Simulation summary

## InF3(01-12), reaction In(CH3)* + 2 F* → In vacancy + InF2(CH3)(g) at a top In atom (originally bonded to 6 F), 1.17 nm² cell
r2SCAN+rVV10 results
remark: not checked against measurements
etch product desorption energy: 3.81 eV

## (10-14) surface of MnCl2, reaction Mn(py)2* + 2 Cl* → Mn vacancy + MnCl2(py)2(g) (py = pyridine) at a top Mn atom (originally bonded to 5 Cl), surface area of 1.58 nm² per cell
RPBE//r2SCAN+rVV10 results
remark: not checked against measurements; a state may be metastable
etch product desorption energy: -0.33 eV

## (10-14) surface of MgCl2, reaction Mg* + 2 Cl* → Mg vacancy + MgCl2(g) at a top Mg atom (originally bonded to 5 Cl), surface area of 1.56 nm² per cell
rev-vdW-DF2//r2SCAN+rVV10 results
remark: not checked against measurements
etch product desorption energy: 3.07 eV

## (100) surface of HfF4, reaction HfH* + 3 F* → Hf vacancy + HfHF3(g) at a top Hf atom (originally bonded to 6 F), surface area of 1.52 nm² per cell
r2SCAN+rVV10 results
remark: not checked against measurements
etch product desorption energy: 3.44 eV

## (10-14) surface of FeCl2, reaction Fe(PMe3)* + 2 Cl* → Fe vacancy + FeCl2(PMe3)(g) at a top Fe atom (originally bonded to 5 Cl), surface area of 1.50 nm² per cell
r2SCAN+rVV10 results
remark: not checked against measurements; includes a rearrangement of the surface; the vacancy's form may be peculiar to r2SCAN+rVV10
etch product desorption energy: 2.25 eV

## fluorinated α-Al2O3(0001), with 10.2 F per nm², reaction Al(acac)2* + F* → Al vacancy + AlF(acac)2(g) at a top Al atom (originally bonded to 3 F and 3 O), in a rebuilt form of the surface, 1.37 nm² cell
ωB97M-V//r2SCAN+rVV10 results
remark: not checked against measurements; crowded by its periodic images; the starting site has a lower form; the surface has many rebuilt forms, and lower ones may exist
etch product desorption energy: 5.88 eV

## fluorine-terminated m-ZrO2(-111) with a F surface density of 18.0 nm⁻², reaction ZrI2* + 2 F* → Zr vacancy + ZrF2I2(g) at a top Zr atom (originally bonded to already come out onto the surface, 6.4 Å from its site, and has 6 F), 1.33 nm² supercell with the surface rebuilt
rev-vdW-DF2//r2SCAN+rVV10 results
remark: not checked against measurements; a state may be metastable; the surface has many rebuilt forms, and lower ones may exist; the surface is metastable, as it has a lower form
etch product desorption energy: 1.94 eV

## (110) surface of ZnF2, reaction ZnI2* → Zn vacancy + ZnI2(g) at a top Zn atom (originally bonded to 5 F), surface area of 1.65 nm² per cell
ωB97M-V//r2SCAN+rVV10 results
remark: not checked against measurements; a state may be metastable
etch product desorption energy: 2.66 eV

## fluorinated β-Ga2O3 (010) surface with an F coverage of 11.6 nm⁻², reaction Ga(acac)2* + F* → Ga vacancy + GaF(acac)2(g) at a top Ga atom (originally bonded to 3 F and 2 O), surface area of 1.37 nm² per cell
RPBE//r2SCAN+rVV10 results
remark: not checked against measurements; a state may be metastable; the surface is metastable, as it has a lower form
etch product desorption energy: 0.75 eV

## CoCl2 (10-14) with one CoCl2 unit added, reaction Co(py)* + 2 Cl* → CoCl2(py)(g) (py = pyridine) at the added Co atom (originally bonded to 4 Cl), surface area of 1.49 nm² per cell
r2SCAN+rVV10 results
remark: not checked against measurements
etch product desorption energy: 2.17 eV

## Co(0001) surface with an adatom, reaction CoCl2(PMe3)2* → CoCl2(PMe3)2(g) at the added Co atom (originally bonded to 3 Co), surface area of 1.31 nm² per cell
r2SCAN+rVV10 results
remark: not checked against measurements; a ligand lies nearer to the terrace than to the adatom; a state may be metastable; another spin state is close in energy
etch product desorption energy: 3.62 eV

## (100) surface of HfF4, reaction Hf(CH3)4* → Hf vacancy + Hf(CH3)4(g) at a top Hf atom (originally bonded to 6 F), surface area of 1.52 nm² per cell
r2SCAN+rVV10 results
remark: not checked against measurements
etch product desorption energy: 2.34 eV

## chlorinated monoclinic HfO2(-111), with 9.2 Cl per nm², reaction Hf(py)2* + 4 Cl* → Hf vacancy + HfCl4(py)2(g) (py = pyridine) at a top Hf atom (originally bonded to 4 O and 3 Cl), 1.31 nm² cell
r2SCAN+rVV10 results
remark: not checked against measurements; a state may be metastable; crowded by its periodic images; includes the strain of a crowded layer; may include a rearrangement of the surface
etch product desorption energy: 1.88 eV

## (0001) surface of LaF3, reaction La(HCOO)3* → La vacancy + La(HCOO)3(g) at a top La atom (originally bonded to 9 F), surface area of 1.33 nm² per cell
r2SCAN+rVV10 results
remark: not checked against measurements
etch product desorption energy: 6.28 eV

## amorphous-phase AlOF, reaction Al(Me2amd)3* → Al vacancy + Al(Me2amd)3(g) (Me2amd = N,N'-dimethylacetamidinate) at a top Al atom (originally bonded to 4 F and 2 O), 1.39 nm² supercell with the surface rebuilt
ωB97M-V//r2SCAN+rVV10 results
remark: not checked against measurements; a state may be metastable; one site of one small amorphous model
etch product desorption energy: 3.97 eV

## (10-14) surface of NiCl2, reaction NiH* + Cl* → Ni vacancy + NiHCl(g) at a top Ni atom (originally bonded to 5 Cl), surface area of 1.44 nm² per cell
HSE06-D3(BJ)//r2SCAN+rVV10 results
remark: not checked against measurements; a state may be metastable
etch product desorption energy: 2.94 eV

## amorphous-phase GaF3, reaction GaCl3* → Ga vacancy + GaCl3(g) at a top Ga atom (originally bonded to 5 F), surface area of 1.39 nm² per cell
RPBE//r2SCAN+rVV10 results
remark: not checked against measurements; one site of one small amorphous model
etch product desorption energy: 0.54 eV

## ScF3(100) at its fivefold site, reaction Sc(HCOO)* + 2 F* → Sc vacancy + ScF2(HCOO)(g) at a top Sc atom (originally bonded to 5 F), surface area of 1.62 nm² per cell
HSE06-D3(BJ)//r2SCAN+rVV10 results
remark: not checked against measurements; the vacancy's form may be peculiar to r2SCAN+rVV10
etch product desorption energy: 6.19 eV

## (100) facet of δ-ZnCl2, reaction Zn(OCH3)2* → Zn vacancy + Zn(OCH3)2(g) at a top Zn atom (originally bonded to 4 Cl), surface area of 1.82 nm² per cell
RPBE//r2SCAN+rVV10 results
remark: not checked against measurements
etch product desorption energy: 1.77 eV

## bare bixbyite In2O3(111), reaction InCl3(N2H4)2* + 3 H* (on O) → In vacancy holding 3 H + InCl3(N2H4)2(g) at a top In atom (originally bonded to 5 O), 1.78 nm² cell
RPBE//r2SCAN+rVV10 results
remark: not checked against measurements; a state may be metastable
etch product desorption energy: 1.17 eV

## pristine wurtzite ZnO(10-10), reaction Zn(CF3COO)2* + 2 H* (on O) → Zn vacancy holding 2 H + Zn(CF3COO)2(g) at a top Zn atom (originally bonded to 3 O), surface area of 1.34 nm² per cell
rev-vdW-DF2//r2SCAN+rVV10 results
remark: not checked against measurements; a state may be metastable
etch product desorption energy: 3.57 eV

## (100) surface of AgCl, reaction Ag(SMe2)* + Cl* → Ag vacancy + AgCl(SMe2)(g) at a top Ag atom (originally bonded to 4 Cl), surface area of 1.81 nm² per cell
HSE06-D3(BJ)//r2SCAN+rVV10 results
remark: not checked against measurements; the whole slab distorted, so it may not be the real surface
etch product desorption energy: 2.49 eV

## SnF4(001), reaction Sn(TMEDA)* + 4 F* → Sn vacancy + SnF4(TMEDA)(g) (TMEDA = tetramethylethylenediamine) at a top Sn atom (originally bonded to 6 F), 1.65 nm² cell
RPBE//r2SCAN+rVV10 results
remark: not checked against measurements
etch product desorption energy: 0.95 eV

## (-111) surface of β-ZrF4, reaction ZrCl3* + F* → Zr vacancy + ZrFCl3(g) at a top Zr atom (originally bonded to 6 F), surface area of 1.80 nm² per cell
HSE06-D3(BJ)//r2SCAN+rVV10 results
remark: not checked against measurements; a state may be metastable
etch product desorption energy: 1.94 eV